compound; space group; system; functional; result
AgIn; Pmma; -; PET-OMAD-S (machine-learned potential); formation energy per atom 0.00 eV per atom
CdHfZn; I4mm; -; PET-OMat-S (machine-learned potential); cell volume per atom 19.2 Å3/atom
SrCaNi₂Zn; Imm2; -; PET-OMat-S (machine-learned potential); "isotropic shear modulus μ (Hill approximation) 25.97 GPa; Young's modulus (Voigt–Reuss–Hill average) 66.02 GPa; νH 0.271; longitudinal wave velocity of the polycrystalline aggregate 4.066 km/s; shear sound speed (polycrystalline) 2.279 km/s; elastic-constant Debye temperature TD 275.4 K"
CaAuZn₃; I4mm; -; hybrid DFT (HSE06); calculated VBM–CBM gap 0.00 eV
SrBi2O4; C2/m; -; rVV10; frequency of the lowest Γ-point optical mode (negative values denote imaginary frequencies) 36.94 cm^-1
wurtzite ZnO; P6₃mc; under biaxial strain of +0.8% in the (101̄0) plane; DFT (r2SCAN); "strain energy per atom 0.946 meV per atom; mean in-plane stress (negative in compression) 1.530 GPa"
ordered W₀.₅Mo₀.₅Si₂; P4/nmm; -; HSE03; near-Fermi-level density of states (DOS, window half-width ≈ 0.4 eV) 0.065 states/eV per atom
Hf₂Ag; I4/mmm; -; AM05; cell volume per atom 19.8 Å3/atom